1. the reaction Al(CH3CH(CH2)CH3)(Cp)* → Al(CH3CH(CH2)CH3)* + (Cp)* on Al-terminated Al3Ti(110): r2SCAN+rVV10//rev-vdW-DF2 (remark: the same calculation in rev-vdW-DF2 missed its lab check; the saddle has no imaginary mode on a rigid slab) activation barrier from the adsorbed reactant 0.24 eV
2. rhombohedral Ni₃Se₂ in R32, r2SCAN lattice parameters and atomic positions: r2SCAN + Boltzmann transport with a constant mean free path (remark: this method missed its lab check; the bands' parts of the mean Hall coefficient nearly cancel, so unequal scattering could change even its sign) ordinary weak-field Hall coefficient at 295 K (negative if electron-like) (field along a) -1.02 ×10⁻¹⁰ m³/C, ordinary weak-field Hall coefficient at 295 K (negative if electron-like) (field along c) -1.33 ×10⁻¹⁰ m³/C, ordinary weak-field Hall coefficient at 295 K (negative if electron-like) (averaged over directions) -1.12 ×10⁻¹⁰ m³/C
3. clean Ta(110), ordered monolayer of the thiol C2H6S (R-SH → RS* + ½ H2, R = ethyl): r2SCAN+rVV10 on rev-vdW-DF2 geometries (remark: not checked against measurements; a small difference, which magnifies errors) reaction energy per added molecule (on going from 3.72 to 4.35 per nm², negative if favourable) -2.5 eV, reaction energy per added molecule (on going from 4.35 to 5.21 per nm², negative if favourable) -2.3 eV
4. methyl-terminated amorphous SiO₂ with residual OH (2.8 Si-CH₃ and 1.4 OH per nm²), a model of SiOCH, reaction O-H* + HfCl4 → O-HfCl3* + HCl at a full inhibitor layer of (dimethylamino)trimethylsilane (bound by SiMe3(NMe2) + H* → SiC3H9* + C2H7N; 0.7 per nm²), 1.45 nm² supercell: HSE06-D3(BJ)//r2SCAN+rVV10 (remark: not checked against measurements; one patch of a glass that a learned potential made; the slab may have a lower form) transition-state energy (relative to the separated reactants) 0.14 eV, activation barrier (from the adsorbed state) 0.77 eV, shift of the transition-state energy by the inhibitor (inhibited less uninhibited surface, each at its best site) 0.54 eV, reaction energy (from the separated reactants to the adsorbed products) -0.17 eV, reaction energy (from the separated reactants to the separated products) 0.16 eV
5. the reaction CH2C(CH2)CO* → CH2CCH2* + CO* on Ru(0001): r2SCAN+rVV10//rev-vdW-DF2 (remark: not checked against measurements) reaction energy (each species adsorbed separately) -0.52 eV
6. second transition state in the aqueous cleavage of the Ti-N bond of Ti(OH)3-NH2 (a cluster model of the oxidised surface of a nitride of Ti) by HF, 3 further explicit waters, etchant at 1 mol/L, a path on which the metal first binds the new group; at this point: Ti-N breaks: B3LYP-D4/C-PCM Ti-N distance (bond to the leaving group) 3.017 Å, magnitude of the imaginary frequency 167 cm-1
7. InGaZnO₄ (amorphous, low density, 4.75 g/cm³), O atom (bonded to 2 Ga and 1 Zn at 1.84 to 2.04 Å), defect-free, melt-quenched sample 2: r2SCAN with semicore states (remark: such values missed their lab check; a learned potential made the glass) quadrupole coupling C_Q of ¹⁷O 5.42 MHz
8. Rh_i in amorphous Si₃N₄, charge state q = -1, electron chemical potential at midgap, average over the cells' most stable sites: DD-PBE0 on r2SCAN geometries (remark: not checked against measurements; a learned potential made the glass; the guest binds to a flaw of the glass in some cells) solution energy (against a free Rh atom) -3.23 eV
9. Cu₂O(100) with 5.6×10¹⁴ cm⁻² bridging OH (copper native oxide model), MoCl5 adsorbed on a full inhibitor layer of acetylacetone (enol) (bound by Hacac + OH* → C5H7O2* + H2O; 2.8 per nm²), less one molecule per cell,, 1.43 nm² supercell: r2SCAN+rVV10 shortest distance from the molecule's Cl to the surface's Cu 2.58 Å, shortest distance from the molecule's Mo to the surface's O 2.22 Å, height of the precursor's Mo above the undisturbed layer's top heavy atom -1.1 Å, net Bader charge of the adsorbed molecule -1.01 e
10. HfO₂ (Pbcn, SG 60) with lead at 6.25% of cation sites, charge neutrality being kept by oxygen vacancies at 3.12% of oxygen sites, fully relaxed, single Hf₃₀Pb₂O₆₂ SQS: GGA-PBEsol (remark: not checked against measurements) shortest edge of the pseudocubic cell 4.951 Å, middle edge of the pseudocubic cell 5.200 Å, longest edge of the pseudocubic cell 5.651 Å
11. gas-phase reaction Hf(OMe)3(OiPr) → Hf(OH)(OMe)3 + propene: transition-state theory on CCSD(T)//PBE0-D3(BJ) (remark: not checked against measurements) log10 of the high-pressure rate constant in s⁻¹ (200 °C) -16.9, log10 of the high-pressure rate constant in s⁻¹ (300 °C) -11.6, log10 of the high-pressure rate constant in s⁻¹ (400 °C) -7.8
12. tetragonal rutile SnO₂, In substituting for Sn, charge -1, atom: O with 2 Sn at 2.01 to 2.03 Å and 1 In at 2.15 Å, 2.1 Å from the defect: HSE06 ΔSCF on r2SCAN geometries (remark: such values missed their lab check) core-level O 1s binding-energy shift (relative to the perfect crystal) -0.80 eV
13. TiO₂ anatase, (100) film at -2% biaxial strain, space group Imma, the ideal anatase cell's axes, single domain at 0 K and fixed strain: GGA-PBEsol (remark: the same calculation in r2SCAN+rVV10 missed its lab check) mean static permittivity 52.7, static permittivity normal to the film 87.9, static permittivity along a 87.9, static permittivity along b 44.0, static permittivity along c 26.2
14. initial complex of Ga(CH₃)₃ with AlH(CH₃)₂ on the gas-phase ligand-exchange pathway to GaH(CH₃)₂ + Al(CH₃)₃, total electron spin 0: ωB97M-V//ωB97X-D3(BJ) (remark: not checked against measurements) enthalpy at 298 K relative to the separated reactants -60.0 kJ/mol
15. clean Si(001)-2×1, reaction SiH3CH3(g) → SiH2CH3* + H* (dissociative adsorption; SiH2CH3 goes to the Ge atom and H to the Si atom) at neighbouring atoms of two dimers in one row (bare Si and bare Ge), 2.36 nm² cell: HSE06-D3(BJ)//r2SCAN+rVV10 (remark: r2SCAN+rVV10 missed its lab check on barriers; a state with two lone dangling bonds may have a lower, spin-polarized form) activation barrier (from the adsorbed state) 0.62 eV, transition-state energy (relative to the separated reactants) -0.05 eV, reverse barrier 1.92 eV
16. V_O in TiN(001)/m-ZrO₂(010)/TiN(001) with 5.5 additional O/nm², at interface 1, 2.0 Å away from the last atomic plane of the electrode, bonded to 1×Ti and 2×Zr, 9.2×10¹³ cm⁻²: HSE (remark: one site in one model; the defect moves or rebonds away from this site; includes another atom's leaving its site; not checked against measurements) formation energy at the electrode's Fermi level (against O2 molecules) 1.23 eV, scavenging energy to move this site's O into the electrode (negative if favourable) (on an inner site of the electrode's N, which is pushed towards the interface or into it) 0.31 eV, scavenging energy to move this site's O into the electrode (negative if favourable) (in a vacancy of N that the electrode already has) -3.22 eV, energy to move this site's O to the nearer interface (negative if favourable) -0.71 eV
17. wurtzite GaN in P63mc, Sn on Ga's site next to a vacancy of N, net spin 0 μB at charge +2 and 1 μB at charge +1: HSE (remark: such barriers missed their lab check, and real ones can be far lower) classical capture barrier from the configuration-coordinate curves (hole capture at charge +1) 1.15 eV
18. beta-Ga₂O₃, Ta substituting for Ga, Wyckoff position 4i, 6-fold coordinated by O, average bond length 2.00 Å: r²SCAN Bader charge of the Ta atom (defect charge +2) 3.07 e
19. amorphous In-Ga oxide (In:Ga = 2:1), In atom (neighbours O at 2.09, 2.10, 2.17 and 2.26 Å; H at 1.77 Å; nearest metal In at 3.24 Å; 1.77 Å from the defect) at an O vacancy holding one H (charge +1; as H on metal; the missing O was bonded to 2 In and 1 Ga; nearest metals In at 1.9 Å, In at 2.1 Å, Ga at 2.6 Å, Ga at 3.1 Å and Ga at 3.3 Å): HSE06 ΔSCF on r2SCAN geometries (remark: not checked against measurements; a learned potential made the glass; without the cell's charged background, about 0.2 eV higher per unit of positive charge) core-level In 3d binding-energy shift (relative to its element's mean in the defect-free film) 0.09 eV
20. hydroxylated monoclinic ZrO₂(1̄11) with 4.5 bridging OH nm⁻², full inhibitor layer of 3-hexyne (bound by hexyne + H* → C6H11*), 1.33 nm² slab cell, inhibitor loading 3.0 molecules/nm²: HSE06-D3(BJ)//r2SCAN+rVV10 (remark: r2SCAN+rVV10 missed its lab check on layers' densities and losses; sensitive to the site; this layer may not form) mean reaction energy per molecule -2.07 eV, reaction energy of putting back the most weakly held molecule -2.08 eV
21. [Al(NMe2)3]2 adsorbed on hydroxylated α-Al2O3(0001), with 15.3 bridging OH per nm², associative (non-dissociative) adsorption at 0.73 nm⁻²: r2SCAN+rVV10 net Bader charge on the adsorbate 0.01 e, vacuum level shift on adsorption 0.07 eV
22. one Rh atom on free-standing graphene with a single C vacancy, at 6% biaxial tension, where it lands, in a periodic sheet of 71 atoms: r2SCAN+rVV10 work function (on the atom's side) 4.49 eV
23. isolated neutral Al–Sn atom pair, lowest electronic state found, unrestricted calculation: scalar-relativistic r2SCAN expectation value of S² (0.6 Å apart) 0.76, expectation value of S² (0.7 Å apart) 0.77, expectation value of S² (0.8 Å apart) 0.76, expectation value of S² (0.9 Å apart) 0.76, expectation value of S² (1 Å apart) 0.76, expectation value of S² (1.1 Å apart) 0.76
24. bixbyite In₂O₃, H–N defect pair (Hᵢ–N_O), charge +1, spin 1/2, about C1 symmetry, nucleus: In with 5 O at 2.14 to 2.32 Å and 1 N at 2.15 Å, 2.15 Å from the atom with the most spin: r2SCAN on HSE06 geometries (remark: this charge is never the stable one; the isotropic part lacks core polarization) isotropic ¹¹⁵In hyperfine coupling a -201 MHz, axial ¹¹⁵In hyperfine coupling b (A∥ = a + 2b) -3.38 MHz
25. diamond cubic Si in Fd-3m, S on Si's site next to Te on Si's site, charge 0, atom: S with 3 Si at 2.31 Å, part of the defect: HSE06 ΔSCF on r2SCAN geometries (remark: such values missed their lab check, which had only other elements; one k-point can split like atoms by about 0.3 eV; less sure, as charge may have moved towards the hole) core-level S 2p binding-energy shift (relative to S on Si's site at charge 0) -0.76 eV
26. Al(EtCp)(CH3)2 adsorbed on Al/Co-terminated CoAl(110): rev-vdW-DF2 (remark: this method missed its lab check; some starts fell apart, so it may be short-lived) adsorption energy (negative if bound) -2.68 eV, formation energy (against Al(s), CH4(g) and H2(g)) 5.52 eV
27. zinc-blende SiC, Au interstitial, [defect] = 1×10²⁰ cm⁻³, q = +1, ignoring scattering from mobile carriers: HSE06 (partly with r2SCAN force constants) + T-matrix and Boltzmann transport (remark: the same calculation in r2SCAN missed its lab check on dopants that give free carriers; the defect's scattering is probably a little low; from a small supercell, whose images affect the defect strongly) mean phonon-defect scattering rate (2 THz) 74 ns⁻¹, mean phonon-defect scattering rate (3 THz) 570 ns⁻¹, mean phonon-defect scattering rate (4 THz) 96 ns⁻¹, mean phonon-defect scattering rate (6 THz) 49 ns⁻¹, mean phonon-defect scattering rate (8 THz) 150 ns⁻¹, mean phonon-defect scattering rate (12 THz) 210 ns⁻¹
28. polar o-ZrO₂ co-doped on the cation sublattice with Ga (3.12%) and Nb (3.12%), zero external stress, single Zr₃₀GaNbO₆₄ SQS cell, concerted ferroelectric switching via tetragonal geometry: HSE06 on r2SCAN+rVV10 geometries calculated band gap (at the transition state) 4.87 eV
29. gas-phase reaction TiMe3 → TiMe2 + Me: ωB97M-V//PBE0-D3(BJ) bond dissociation enthalpy at 298 K 266.3 kJ/mol, Gibbs energy of reaction at 298 K and 1 bar 224 kJ/mol, Gibbs energy of reaction at 500 K and 1 bar 194 kJ/mol, Gibbs energy of reaction at 700 K and 1 bar 163 kJ/mol
30. SiH₂Cl₂ on clean β-Si₃N₄(0001), coverage 0.67 per nm², reacted: split into SiH2Cl (on N and Si) and Cl (on Si), 1 Si-Cl bond opened: rev-vdW-DF2//r2SCAN+rVV10 (remark: not checked against measurements; the surface is metastable, as it has a lower form; other products may be lower) reactive adsorption energy from the gas (negative if exothermic) -3.69 eV
31. gas-phase dissociative ionization e⁻ + MoCl5(NHtBu) → MoCl4(NHtBu) + Cl⁺ + 2 e⁻: ωB97M-V//ωB97X-D3(BJ) (remark: not checked against measurements; the neutral has a lower form) thermochemical threshold energy at 0 K 13.95 eV
32. EI fragmentation CF₃CH₂CHF₂ + e⁻ → [CF₃]⁺ + CHF₂CH₂ + 2e⁻ (gas phase), parent molecule: 1,1,1,3,3-pentafluoropropane: B2GP-PLYP-D3(BJ)//ωB97X-D3(BJ) (remark: this method's mean absolute error is over its lab check's limit) thermochemical threshold energy at 0 K 13.20 eV